rhombohedral ordered Ga0.8Al0.2Sb (space group R3m, no. 160) by r2SCAN+rVV10 → Pugh's ductility index (B/G) 1.64, longitudinal wave velocity 4.38 km s⁻¹, shear wave velocity 2.54 km s⁻¹, average speed of sound 2.82 km s⁻¹, Θ_D 274 K, κ_min 0.56 W/m-K
tetragonal SrNiGe3 (space group I4mm, no. 107) by r2SCAN → shortest Ni–Ge distance 2.37 Å, shortest Sr–Ge distance 3.20 Å
cubic ScTiIrZn (space group F-43m, no. 216) by r2SCAN → average net Bader charge per Sc atom 1.59 e, average net Bader charge per Ti atom 1.40 e, average net Bader charge per Ir atom -2.45 e, average net Bader charge per Zn atom -0.53 e
Hf3Rh2Ir (space group P-3m1) by r2SCAN → hafnium 5d occupation number per atom 2.9, band center ε_5d − E_F of occupied Hf states -3.47 eV, rhodium 4d occupation number per atom 8.3, band center ε_4d − E_F of occupied Rh states -3.35 eV, iridium 5d occupation number per atom 7.9, band center ε_5d − E_F of occupied Ir states -3.83 eV